DFT results

CuAgGa4As2S4 (#21) by LDA -> energy of mixing ΔE_mix (reference states: CuGa2AsS2 and AgGa2AsS2, both in space group I-4m2) 3.108 meV/atom, ω_max(Γ) of the simulation cell 350.5 1/cm